crystal, space group, case, method, result
monoclinic F8Ge2Sn, C2/m, "S dopant on a F site (S_F) (site 3 of 3), sublattice concentration 1/24", r2SCAN+rVV10, cell spin magnetic moment 1 μ_B
tetragonal AuZnZr2(110) surface, P4/mmm, 6.6 Å thick, DFT (r2SCAN), vacuum work function 3.85 eV